When tetragonal ordered Mg₀.₅Zn₀.₅Pt [I4/mmm] is calculated with r²SCAN, the ΔEf is -0.8 eV per atom.
We ran r²SCAN on cubic strontium neptunium nitride SrNpN₃ [Pm-3m] and found that its ΔEf is -1.1 eV per atom.
When SnICl [P21/c] is calculated with rev-vdW-DF2, the ΔEf is -0.8 eV per atom.
We ran r²SCAN on orthorhombic potassium tin oxide K₂SnO₂ [Pbcn] and found that its ΔEf is -1.5 eV per atom.
We ran r²SCAN+D3 on 1T-Ta₂CS₂ and found that its ΔEf is -1.1 eV per atom.
We ran r²SCAN on monoclinic Nb₂CsO₅F [Cc] and found that its ΔEf is -2.9 eV per atom.
When rhombohedral cesium potassium iodide Cs₃K₄I [R-3m] is calculated with r²SCAN, the ΔEf is -0.4 eV per atom.
We ran r²SCAN on NaCuCl2 [I4/mcm] (no spin) and found that its ΔEf is -1.2 eV per atom.